Computed values

Formula; System; Theory; Remark; C_Q (e²qQ/h) of ¹⁷O [MHz]
InGaZnO4 (amorphous, low density, 5.53 g/cm³); "O atom (bonded to 1 In, 1 Ga and 1 Zn; 3.23 Å from the defect) at an O vacancy holding one H (charge -1; as H on metal; the missing O was bonded to 3 In and 1 Ga; nearest metals Ga at 2.0 Å, In at 2.2 Å, In at 2.3 Å, In at 2.7 Å and In at 3.0 Å)"; HSE06 on r²SCAN geometries; "such values missed their lab check; a learned potential made the glass; metals trap two of the electrons, and in HSE06 such forms are almost never as stable as charge +1"; 4.29